Simulation summary

Task: estimate the rev-vdW-DF2 result for a stack of α-In2Se3 (fourfold side down), α-In2Se3 (fourfold side up) and α-In2Se3 (fourfold side down) (bottom to top) in AbBcA BcAaB AbBcA stacking (sites lettered from the bottom, anions in capitals) (remark: not checked against measurements).
Answer: atom-averaged electrostatic potential of layer 2 minus that of layer 1 (counting from the bottom) 4.1 mV and atom-averaged electrostatic potential of layer 3 minus that of layer 2 (counting from the bottom) -22.9 mV

Q: What does RPBE give for a single W adatom at a close-packed step of Cu(100) (remark: the same calculation in r2SCAN+rVV10 missed its lab check on metal adatoms; the adatom is metastable, as it's lower once it enters or rearranges the surface; functionals disagree on its spin)?
A: The energy change on adsorbing a free atom at the step's foot (negative if bound) is -3.650 eV.

Task: estimate the r2SCAN with HSE06 band edges + a hydrogenic model with r2SCAN's band mass result for In-site Sn in rhombohedral GaInZnO₄ in R3m (under the most favourable growth conditions for the dopant, Δμ_Sn = 0 eV and Δμ_In = -0.42 eV relative to the elemental phases) (remark: not checked against measurements).
Answer: charge-state 0 formation energy (EF at the VB maximum) 0.16 eV

Q: What does DD-r2SCAN + one-dimensional multiphonon theory with HSE06 coupling give for In-site Al in bixbyite In₂O₃ in Ia3̄ (In site surrounded by 6 O atoms averaging 2.19 Å away, m_tot(q = +1) = 1 μB, m_tot(q = 0) = 0 μB, q = 0 not in its ground-state configuration) (remark: the host also self-traps holes; from an extrapolated curve; such values missed their lab check badly, and real capture can be far faster)?
A: The direct multiphonon hole capture cross-section at 300 K, charge state 0 is 7.4e-15 cm².

Task: estimate the rev-vdW-DF2//r2SCAN+rVV10 result for the reaction SiH2Cl2 → SiH2Cl* + Cl* on pristine Si₀.₅Ge₀.₅(100) with tilted dimers in a p(2×2) arrangement (simulation cell cross-section 1.22 nm²) (remark: r2SCAN+rVV10 missed its lab check on barriers; a lower path may exist; one random arrangement of the alloy).
Answer: ETS − E(separated reactants) -0.22 eV

Q: What does ωB97M-V//ωB97X-D3(BJ) give for the gas-phase ion-pair formation e⁻ + FeI(CO)3 → Fe(CO)3⁺ + I⁻ + e⁻ (remark: not checked against measurements; far from the other functionals; a ground state's spin is unsure)?
A: The thermodynamic threshold energy at 0 K is 6.19 eV.

Q: What does hybrid DFT (HSE06) give for a-InZnO_x (In:Zn = 2:1) (remark: a learned potential made the glass)?
A: The In contribution to the CBM is 37 %, the Zn contribution to the CBM is 13 % and the O contribution to the CBM is 50 %.

Task: estimate the DFT (r2SCAN) result for a pair made of Si-site B and O-site S in quartz (SiO₂) in P3₂21 (charge -1, C1 symmetry, atom: the defect's B, with 3 O and 1 S as neighbours).
Answer: largest eigenvalue of the on-site force-constant matrix (all other atoms held fixed) 32.4 eV/Å², intermediate principal value of the onsite force-constant tensor Φii (all other atoms clamped) 31.2 eV/Å² and smallest eigenvalue of the on-site force-constant matrix with all other atoms held fixed 16.1 eV/Å²

Q: What does r2SCAN+rVV10 give for the reaction OH(surface) + HF(g) → F(surface) + H2O(g) on 4H-SiC(0001), with one OH on each top Si atom, after replacing 1.0 OH per nm² by F (0.98 nm² cell) (remark: this method missed its lab check on metals; on the hexagonally stacked one of this polytype's two terraces; the starting surface has a lower form)?
A: The mean energy change of the reaction on going from zero to this coverage is -0.18 eV.

Task: estimate the RPBE on r2SCAN+rVV10 geometries result for lone Re atom on a substrate-free pristine hexagonal bilayer SiO₂ membrane (remark: not checked against measurements).
Answer: ΔE‡ for passage through the sheet, relative to the landing site 2.12 eV

Q: What does hybrid DFT (HSE06) give for H on Se's site in free-standing monolayer 2H-WSe2 (remark: the spin is unsure; such sites, shapes and spins missed their lab check)?
A: The N_↑ − N_↓ (q = -1) is 2 μB.

Q: What does scalar-relativistic r2SCAN give for an isolated neutral Lu–Hf atom pair (spin treatment: unrestricted, state: lowest found)?
A: The expectation value of the total spin-squared operator S² at r = 1.5 Å is 3.78, the expectation value of the total spin-squared operator S² at r = 1.6 Å is 3.79, the expectation value of the total spin-squared operator S² at r = 1.8 Å is 0.77, the expectation value of the total spin-squared operator S² at r = 2 Å is 0.76, the expectation value of the total spin-squared operator S² at r = 2.2 Å is 0.87 and the expectation value of the total spin-squared operator S² at r = 2.4 Å is 8.77.